{"compound": "BaY2AcSbTe3", "space_group": "P4/mmm, #123", "method": "r2SCAN+rVV10", "formation energy [eV/atom]": -1.6}
{"compound": "CdZn2BeTe4", "space_group": "I-4, #82", "method": "r2SCAN+rVV10", "formation energy [eV/atom]": -0.5}
{"compound": "NiPd2", "space_group": "I4/mmm, #139", "method": "DFT (r2SCAN)", "formation energy [eV/atom]": 0.0}
{"compound": "V2W8Mo2O35", "space_group": "P-1, #2", "method": "r2SCAN+rVV10", "formation energy [eV/atom]": -2.3}